A (110) slab of Sc-Pd-In compound ScPdIn2 in C2/m, no. 12 (11.2 Å slab) was studied in HSE12, where its computed band gap Eg equals 0.00 eV.

Within r2SCAN, the hafnium zirconium iron arsenide HfZr5FeAs2 in Amm2, no. 38 is found to have a computed band gap Eg of 0.00 eV.